First-principles data

Formula  Symmetry  Case  Theory  Remark  Result
TiSi2  Fddd  S trapped at a vacancy of Ti, S coordination: 4 Ti + 6 Si, one Si shifted from Si site to Ti site, includes vacancy creation, S source: H2S (H2 evolved), reference for removed Ti: pure element  PBEsol on rescaled r2SCAN geometries  not checked against measurements  solution energy E_sol excluding zero-point energy 3.95 eV; solution energy E_sol with r²SCAN ZPE 3.86 eV
Hf–N bond breaking by HF(aq) aided by H3O⁺(aq) at an oxidized hafnium nitride surface (cluster model: Hf(OH)3-NH2)  -  extra explicit H2O: 3, etchant: 1 mol/L, preassociated, pathway: metal binds incoming ligand first  r2SCAN-D4/SMD//B3LYP-D4  this method missed its lab check; the metal has fewer neighbors than in many solids, so may react far more easily than its film; the metal may hold too few waters; ωB97M-V's barriers on metals are below measured ones  activation free energy at 25 °C (largest rise from the reactants or any earlier minimum) 50.3 kJ/mol; base-10 logarithm of the per-bond Eyring rate in s⁻¹ at 25 °C and a pre-associated etchant concentration of 1 mol L⁻¹ 4.0